| formula | space group | case | method | remark | result |
|---|---|---|---|---|---|
| diamond (carbon) | - | pair made of As on a lattice site and a H interstitial, spin magnetic moments of 1 and 0 μB in charge states +1 and 0, respectively, metastable in charge state +1 | HISS | the pair isn't bound at some charges | configuration-coordinate difference ΔQ between the q = +1 and q = 0 equilibrium geometries 1.03 amu^½ Å; ΔR_max between charge states +1 and 0 0.11 Å |
| bixbyite In2O3 | Ia-3 | Sn on In's site next to a vacancy of In, on the In site with 6 O neighbours at a mean 2.18 Å and the In site with 6 O neighbours at a mean 2.19 Å, net spin 2 μB at charge +2 and 1 μB at charge +1 | DFT-r2SCAN | one charge would lose its carrier to a band | configuration-coordinate difference ΔQ between the q = +2 and q = +1 equilibrium geometries 1.94 amu^½ Å; ΔR_max between charge states +2 and +1 0.10 Å |
| alpha-aluminium oxide | R-3c | pair made of N replacing O and an O vacancy defect, total magnetic moment 1 μB for q = 0 and 0 μB for q = -1 | DD-r2SCAN | - | configuration-coordinate difference ΔQ between the q = 0 and q = -1 equilibrium geometries 2.01 amu^½ Å; ΔR_max between charge states 0 and -1 0.24 Å |
| zircon-type ZrSiO4 | - | Si vacancy defect, total magnetic moment 1 μB for q = -3 and 0 μB for q = -4 | HISS | one charge is never the lowest (negative U) | configuration-coordinate difference ΔQ between the q = -3 and q = -4 equilibrium geometries 3.26 amu^½ Å; ΔR_max between charge states -3 and -4 0.23 Å |
| an N vacancy near the interface of Si3N4 on GaN(1-100) | - | 5.2 Å into the amorphous Si3N4 from interface 2, at a site bonded to 3 Si | DFT-HSE06 | one site in one model; a metastable level; its rebonding leaves an atom further out short of a bond; this method missed its lab check; includes rebonding | configuration-coordinate difference ΔQ between the +2 and +1 charge states 9.2 amu^½ Å |
| hydrogen at an interstitial site near the junction of orthorhombic-phase HfO2(100) and amorphous SiO2 | - | host a-SiO2, depth from interface 2: 2.8 Å, bonded neighbors: 1 O at q = +1, 1 Hf and 1 Si at q = -1 | DFT-HSE06 | one site in one model; its depth differs with its charge; this method missed its lab check; includes rebonding | configuration-coordinate difference ΔQ between the +1 and -1 charge states 6.9 amu^½ Å |
| 4H-silicon carbide | - | pair made of S replacing C and interstitial C, at the h site of C, total magnetic moment 1 μ_B for q = +1 and 0 μ_B for q = 0, metastable configuration for q = 0 | DFT-r2SCAN | - | configuration-coordinate difference ΔQ between the q = +1 and q = 0 equilibrium geometries 1.90 amu^½ Å; ΔR_max between charge states +1 and 0 0.27 Å |
| cubic BAs | F-43m | Cu on B's site, net spin 2 μB at charge 0 and 1 μB at charge -1 | DD-r2SCAN | the spin is unsure | configuration-coordinate difference ΔQ between the q = 0 and q = -1 equilibrium geometries 1.19 amu^½ Å; ΔR_max between charge states 0 and -1 0.05 Å |
| MgO | Fm-3m | Pt on Mg's site, net spin 1 μB at charge +1 and 2 μB at charge 0 | HISS | - | configuration-coordinate difference ΔQ between the q = +1 and q = 0 equilibrium geometries 1.66 amu^½ Å; ΔR_max between charge states +1 and 0 0.17 Å |
| zinc-blende GaAs | F-43m | Fe on Ga's site, net spin 5 μB at charge 0 and 4 μB at charge -1 | DFT-r2SCAN | - | configuration-coordinate difference ΔQ between the q = 0 and q = -1 equilibrium geometries 1.05 amu^½ Å; ΔR_max between charge states 0 and -1 0.03 Å |
| missing O atom near the interface of an Al2O3 film on In0.5Ga0.5As(110) | - | 2.5 Å into the amorphous Al2O3 from interface 2, the lower (110) face of In0.5Ga0.5As against Al2O3, at a site bonded to 3 Al | DFT-HSE06 | one site in one model; one charge is only metastable; includes a wider rearrangement of the stack; not converged with the cell's size; a lower structure may be missing; this method missed its lab check; includes rebonding | configuration-coordinate difference ΔQ between the +2 and +1 charge states 16.4 amu^½ Å |
| diamond cubic silicon | - | pair made of S on a lattice site and Sb on a lattice site, total magnetic moment 0 μB for q = +1 and 1 μB for q = 0 | DD-r2SCAN | it has rearranged away from the named sites | configuration-coordinate difference ΔQ between the q = +1 and q = 0 equilibrium geometries 0.58 amu^½ Å; ΔR_max between charge states +1 and 0 0.06 Å |
| wurtzite gallium(III) nitride | - | pair made of S replacing N and a Ga vacancy defect, total magnetic moment 1 μB for q = -1 and 0 μB for q = -2 | HISS | - | configuration-coordinate difference ΔQ between the q = -1 and q = -2 equilibrium geometries 1.68 amu^½ Å; ΔR_max between charge states -1 and -2 0.11 Å |
| zinc-blende gallium(III) phosphide | F-43m | Ta replacing Ga, total magnetic moment 0 μB for q = +2 and 1 μB for q = +1 | HISS | - | configuration-coordinate difference ΔQ between the q = +2 and q = +1 equilibrium geometries 1.26 amu^½ Å; ΔR_max between charge states +2 and +1 0.04 Å |
| oxygen vacancy near the a-HfO2/a-In2O3 interface | - | site in the amorphous HfO2 film, 1.0 Å off interface 1, bonds to 3 hafnium and 1 indium | DFT-HSE06 | one site in one model; one charge is only metastable; not converged with the cell's size; a lower structure may be missing; this method missed its lab check; includes rebonding | configuration-coordinate difference ΔQ between the +2 and 0 charge states 20.6 amu^½ Å |
| monoclinic IGZO | P2/m | pair made of a Ga antisite on the Zn site and an In vacancy defect, cation-ordered structure, In site coordinated by 6 O, average distance 2.19 Å, total magnetic moment 1 μB for q = -1 and 0 μB for q = -2 | DFT-HSE06 | - | configuration-coordinate difference ΔQ between the q = -1 and q = -2 equilibrium geometries 2.94 amu^½ Å; ΔR_max between charge states -1 and -2 0.19 Å |
| β-gallia | - | pair made of Li replacing Ga and a H interstitial, 4-coordinate Ga site, mean Ga–O bond length 1.84 Å, spin-only moments 1 μB (charge 0) and 0 μB (charge -1) | HISS | - | configuration-coordinate difference ΔQ between the q = 0 and q = -1 equilibrium geometries 2.43 amu^½ Å; ΔR_max between charge states 0 and -1 0.18 Å |
| wurtzite aluminum nitride | P6_3mc | pair made of Sc replacing Al and an Al vacancy defect, spin magnetic moments of 1 and 0 μB in charge states -2 and -3, respectively, metastable in charge state -2 | DFT-HSE06 | - | configuration-coordinate difference ΔQ between the q = -2 and q = -3 equilibrium geometries 1.62 amu^½ Å; ΔR_max between charge states -2 and -3 0.20 Å |
| silicon monovacancy near the interface of Si3N4 with the (001) face of silicon | - | Δz = 3.8 Å into Si from interface 1, site with coordination 4 (all Si) | DFT-HSE06 | one site in one model; the defect moves or rebonds away from this site; includes a wider rearrangement of the stack; the carrier is trapped on other atoms nearby; not converged with the cell's size; this method missed its lab check; includes rebonding | configuration-coordinate difference ΔQ between the +2 and 0 charge states 18.1 amu^½ Å |
| interstitial hydrogen near the interface between GeO2 and Ge(111) | - | z = 2.2 Å into a-GeO2 (z = 0 at interface 1), nearest bonded atoms 1 O at q = +1 and 1 O at q = -1 | DFT-HSE06 | one site in one model; a metastable level; includes a wider rearrangement of the stack; the H stays a proton, with its electrons on the stack's own atoms; this method missed its lab check; includes rebonding | configuration-coordinate difference ΔQ between the 0 and -1 charge states 23.8 amu^½ Å |
| monoclinic HfO2 | P21/c | interstitial H next to interstitial O, net spin 1 μB at charge -2 and 0 μB at charge -3, in a metastable form at charge -2 | HISS | one charge is never the lowest (negative U); the pair isn't bound at some charges | configuration-coordinate difference ΔQ between the q = -2 and q = -3 equilibrium geometries 3.04 amu^½ Å; ΔR_max between charge states -2 and -3 0.39 Å |
| near-interfacial O_i defect in an a-HfO2/a-InGaZnO4 stack | - | host a-InGaZnO4, depth from interface 2: 4.5 Å, bonded neighbors: 2 O at q = +2, 1 In and 2 Zn at q = -2 | DFT-HSE06 | one site in one model; the glass itself may hold the carrier; the defect moves or rebonds away from this site; not converged with the cell's size; its depth differs with its charge; this method missed its lab check; includes rebonding | configuration-coordinate difference ΔQ between the 0 and -2 charge states 21.6 amu^½ Å |
| anatase (titania) | - | Fe replacing Ti, total magnetic moment 5 μB for q = -1 and 4 μB for q = -2 | HISS | - | configuration-coordinate difference ΔQ between the q = -1 and q = -2 equilibrium geometries 1.10 amu^½ Å; ΔR_max between charge states -1 and -2 0.08 Å |
| germanium monovacancy near the interface of HfO2 with the (001) face of germanium | - | 0.5 Å into the Ge from interface 1, the upper (001) face of Ge against HfO2, at a site bonded to 2 Ge + 2 O | DFT-HSE06 | one site in one model; one charge is only metastable; includes a wider rearrangement of the stack; not converged with the cell's size; this method missed its lab check; includes rebonding | configuration-coordinate difference ΔQ between the -1 and -4 charge states 36.0 amu^½ Å |
| HfZrO4 | Pc | Y on Zr's site next to a vacancy of O, on the O site with 1 Hf + 2 Zr neighbours at a mean 2.11 Å, net spin 1 μB at charge +2 and 0 μB at charge +1 | HISS | - | configuration-coordinate difference ΔQ between the q = +2 and q = +1 equilibrium geometries 3.34 amu^½ Å; ΔR_max between charge states +2 and +1 0.16 Å |
| Si2N2O | Cmc21 | B on Si's site, net spin 2 μB at charge +1 and 1 μB at charge 0 | DFT-r2SCAN | one charge would lose its carrier to a band | configuration-coordinate difference ΔQ between the q = +1 and q = 0 equilibrium geometries 1.00 amu^½ Å; ΔR_max between charge states +1 and 0 0.10 Å |
| 2H-MoS2 | P63/mmc | C on S's site, net spin 0 μB at charge 0 and 1 μB at charge -1 | DFT-HSE06 | - | configuration-coordinate difference ΔQ between the q = 0 and q = -1 equilibrium geometries 1.18 amu^½ Å; ΔR_max between charge states 0 and -1 0.17 Å |
| Si on Hf's site near the interface of Hf0.5Zr0.5O2/SiO2 on Si(001) | - | 0.8 Å into the amorphous SiO2 from interface 2, the first interface of SiO2 with Hf0.5Zr0.5O2, at a site bonded to 5 O | DFT-HSE06 | one site in one model; one charge is only metastable; includes a wider rearrangement of the stack; not converged with the cell's size; this method missed its lab check; includes rebonding | configuration-coordinate difference ΔQ between the 0 and -1 charge states 23.0 amu^½ Å |
| CuAu-I ordered GaInAs2 | P-4m2 | Au replacing Ga, total magnetic moment 0 μB for q = 0 and 1 μB for q = -1 | DD-r2SCAN | the spin is unsure | configuration-coordinate difference ΔQ between the q = 0 and q = -1 equilibrium geometries 1.97 amu^½ Å; ΔR_max between charge states 0 and -1 0.06 Å |
| O interstitial at SiO2/polar GaN interfaces | - | 0.8 Å into the amorphous SiO2 from interface 1, the Ga face, (0001), of GaN against SiO2, bonded to 2 Ga + 1 Si at charge +1, bonded to 1 Ga + 1 Si at charge -2 | DFT-HSE06 | one site in one model; a metastable level; the defect moves or rebonds away from this site; this method missed its lab check; includes rebonding | configuration-coordinate difference ΔQ between the 0 and -1 charge states 11.0 amu^½ Å |
| silicon monovacancy near the interface of Al2O3 with the (001) face of silicon | - | 3.0 Å into the Si from interface 2, the lower (001) face of Si against Al2O3, at a site bonded to 4 Si | DFT-HSE06 | one site in one model; one charge is only metastable; includes a wider rearrangement of the stack; not converged with the cell's size; an unsure charge correction; this method missed its lab check; includes rebonding | configuration-coordinate difference ΔQ between the -2 and -4 charge states 9.0 amu^½ Å |
| β-silicon nitride | - | pair made of C replacing Si and a N vacancy defect, 3-coordinate N site, mean N–Si bond length 1.74 Å, spin-only moments 0 μB (charge -1) and 1 μB (charge -2), charge -2 in a higher-lying local minimum | DFT-r2SCAN | - | configuration-coordinate difference ΔQ between the q = -1 and q = -2 equilibrium geometries 1.98 amu^½ Å; ΔR_max between charge states -1 and -2 0.26 Å |